Calculated properties

Compound; Symmetry; Case; Functional; Remark; Result
polar orthorhombic hafnium(IV) oxide; Pca21, #29; complex of a Mg dopant on a Hf site and a Ti dopant on a Hf site, charge -1, spin 1/2, about C1 symmetry, nucleus: Hf with 7 O at 2.02 to 2.25 Å, 2.25 Å from the atom with the most spin; HSE06; "this charge is never the stable one; the electron may be partly the host's own"; "atomic spin population (Voronoi partitioning) -0.010 electrons; p contribution to the site's PAW-sphere spin magnetisation -0.001 electrons; atomic d spin population ρd (PAW sphere) -0.010 electrons"
hafnium zirconate; Pc, #7; complex of a Mg dopant on a Hf site and a Sr dopant on a Hf site, polar orthorhombic phase, Hf and Zr in alternate (001) planes, charge -1, spin 1/2, about C1 symmetry, nucleus: Hf with 7 O at 2.05 to 2.27 Å, 4.56 Å from the atom with the most spin; DD-PBE0 on HSE06 geometries; this charge is never the stable one; atomic spin population (Voronoi partitioning) 0.000 electrons
sinoite (disilicon dinitride oxide); -; complex of a B dopant on a Si site and a P dopant on a Si site, charge +1, spin 1/2, about C1 symmetry, nucleus: Si with 1 O at 1.61 Å and 3 N at 1.70 to 1.82 Å, 1.82 Å from the atom with the most spin; DD-PBE0 on HSE06 geometries; not fully relaxed; atomic spin population (Voronoi partitioning) -0.004 electrons
4H-carborundum; -; complex of a N dopant on a C site and a Si-on-C antisite, 4H polytype, charge 0, spin 1/2, on the hexagonal site of C and the quasi-cubic site of C, about Cs symmetry, nucleus: Si with 4 C at 1.88 Å, 4.92 Å from the atom with the most spin; DD-PBE0 on HSE06 geometries; this charge is never the stable one; atomic spin population (Voronoi partitioning) 0.006 electrons
diamond cubic elemental silicon; Fd-3m, #227; complex of a Ga substitutional and a Pt substitutional, charge 0, spin 1/2, about Cs symmetry, nucleus: Si with 4 Si at 2.35 to 2.36 Å, 3.95 Å from the atom with the most spin, mean of 2 alike; HSE06; -; "atomic spin population (Voronoi partitioning) 0.038 electrons; integrated s spin density inside the atomic PAW sphere 0.003 electrons; p contribution to the site's PAW-sphere spin magnetisation 0.013 electrons; atomic d spin population ρd (PAW sphere) 0.002 electrons"
zinc-blende gallium monoarsenide; F-43m, #216; Mn dopant on a Ga site, charge -1, spin 5/2, about Td symmetry, nucleus: Ga with 4 As at 2.44 to 2.46 Å, 8.03 Å from the atom with the most spin, mean of 12 alike; PBEsol on HSE06 geometries; -; atomic spin population (Voronoi partitioning) 0.003 electrons
diamond-cubic germanium; Fd-3m, #227; Cd substitutional, at the measured lattice, charge -1, spin 1/2, about Cs symmetry, nucleus: Ge with 4 Ge at 2.44 to 2.46 Å, 6.25 Å from the atom with the most spin, mean of 2 alike; PBEsol on HSE06 geometries; "probably depends on the cell's size; sensitive to the k-mesh"; atomic spin population (Voronoi partitioning) 0.024 electrons
wurtzite gallium mononitride; P63mc, #186; Pd dopant on a Ga site, charge -1, spin 1, about Cs symmetry, nucleus: Pd with 4 N at 2.14 to 2.16 Å, part of the defect and with the most spin; HSE06; -; "atomic spin population (Voronoi partitioning) 1.206 electrons; integrated s spin density inside the atomic PAW sphere -0.001 electrons; p contribution to the site's PAW-sphere spin magnetisation 0.030 electrons; atomic d spin population ρd (PAW sphere) 1.065 electrons; atomic f spin population ρf (PAW sphere) 0.001 electrons"
β-trisilicon tetranitride; -; Se dopant on a N site, charge +2, spin 1/2, on the N site with 3 Si at a mean 1.73 Å, about C3h symmetry, nucleus: Si with 4 N at 1.72 to 1.78 Å, 3.39 Å from the atom with the most spin, mean of 6 alike; HSE06; -; "atomic spin population (Voronoi partitioning) 0.000 electrons; integrated s spin density inside the atomic PAW sphere -0.001 electrons; p contribution to the site's PAW-sphere spin magnetisation -0.001 electrons; atomic d spin population ρd (PAW sphere) 0.001 electrons"
rutile tin(IV) oxide; -; complex of a F dopant on an O site and a Ga dopant on a Sn site, charge +1, spin 1/2, about Cs symmetry, nucleus: Sn with 6 O at 2.05 to 2.09 Å, 4.86 Å from the atom with the most spin, mean of 2 alike; HSE06; -; atomic spin population (Voronoi partitioning) 0.000 electrons
monoclinic zirconium(IV) oxide; P21/c, #14; complex of a Sc dopant on a Zr site and a vacant O site, charge +2, spin 1/2, on the O site with 3 Zr at a mean 2.09 Å, about C1 symmetry, nucleus: Sc with 6 O at 2.04 to 2.17 Å, part of the defect, 2.17 Å from the atom with the most spin; PBEsol on HSE06 geometries; -; atomic spin population (Voronoi partitioning) -0.009 electrons
zinc-blende boron nitride; -; Ni dopant on a B site, charge 0, spin 3/2, about Td symmetry, nucleus: Ni with 4 N at 1.79 Å, part of the defect and with the most spin; DD-PBE0 on HSE06 geometries; -; atomic spin population (Voronoi partitioning) 1.812 electrons